First-principles data

According to HSE06, interstitial Pt (Ptᵢ) in corundum (aluminium oxide) (net magnetization 1 μB (q = -1), 0 μB (q = -2), metastable geometry for q = -1) (remark: one charge is never the lowest (negative U); such energies were too low in their lab check) has a vertical emission energy if radiative (electron capture at charge -1) of 1.18 eV, a vertical photoionization energy (electron release from charge -2) of 5.44 eV, a vertical emission energy if radiative (hole capture at charge -2) of 2.67 eV and a vertical photoionization energy (hole release from charge -1) of 6.93 eV.
According to HISS, the N-vacancy pair (N_O–V_O) in monoclinic hafnium dioxide (first O site 4-coordinate by Hf, mean 2.20 Å, second O site 4-coordinate by Hf, mean 2.20 Å, spin-only moments 1 μB (charge 0) and 0 μB (charge -1), charge 0 in a higher-lying local minimum) (remark: the host also self-traps holes; such values missed their lab check) has a vertical emission energy if radiative (hole capture at charge -1) of 3.60 eV and a vertical photoionization energy (hole release from charge 0) of 5.65 eV.
At the r²SCAN level, a Ti vacancy (V_Ti) in anatase titania [I4₁/amd] (net magnetization 1 μB (q = -1), 0 μB (q = -2), metastable geometry for q = -2) (remark: one charge is never the lowest (negative U); the host also self-traps holes; such energies were too low in their lab check) shows a vertical emission energy if radiative (hole capture at charge -2) of 0.26 eV.
According to DD-r2SCAN, a Re-on-Ga substitution (Re_Ga) in monoclinic gallia (Ga site with O coordination number 6 and average bond distance 2.00 Å, supercell moment 1 μB for charge +3, 2 μB for charge +2) (remark: the host also self-traps holes; such values missed their lab check) has a vertical emission energy if radiative (hole capture at charge +2) of 0.49 eV and a vertical photoionization energy (hole release from charge +3) of 2.64 eV.